When LuMg2Ga2 (I4/mmm) (element: Lu) is calculated with PBEsol, harmonic, the one-dimensional root mean square displacement of lutetium atoms at 298 K (PBEsol) is 0.105 Å.